Calculated properties

Crystal  System  Theory  Remark  Common logarithm of the net per-site reaction rate in s⁻¹ at 150 °C, competition from other reactions ignored  Common logarithm of the net per-site reaction rate in s⁻¹ at 250 °C, competition from other reactions ignored  Common logarithm of the net per-site reaction rate in s⁻¹ at 350 °C, competition from other reactions ignored
a-HfO2 with a surface OH coverage of 6.7 per nm²  reaction [C2H3O2]* + Ru(EtCp)2 → EtCp* + [C2H3O2]Ru(EtCp)* (Ru(EtCp)2 = bis(ethylcyclopentadienyl)ruthenium) at a full inhibitor layer of acetic acid (bound by AcOH + OH* → C2H3O2* + H2O; 6.7 per nm²), less one molecule per cell,, 1.19 nm² cell, gas at 10 Pa  transition-state theory on ωB97M-V//r²SCAN+rVV10  not checked against measurements; from a constrained structure, not a true saddle; one patch of a glass that a learned potential made; the final products' energy is unknown; with estimated vibrations  -49.7  -40.5  -34.3
bare ruthenium(0001)  reaction HfCp(NMe2)3 → C11H22HfN3* + H* (by C-H scission; HfCp(NMe2)3 = (cyclopentadienyl)tris(dimethylamido)hafnium) at a full inhibitor layer of aniline (bound by aniline → C6H6N* + ½ H2; 1.9 per nm²), less one molecule per cell,, 1.57 nm² cell, gas at 10 Pa  transition-state theory on optB88-vdW//r²SCAN+rVV10  not checked against measurements; with estimated vibrations  4.1  4.1  3.9